F6Pb2Sr (No. 71), (1 0 0) facet, 8.3 Å thick by r2SCAN+rVV10 → electron affinity 1.34 eV
Au2BrCs3 (No. 123), (1 0 1) facet, 8.0 Å thick by WC → electron affinity 1.75 eV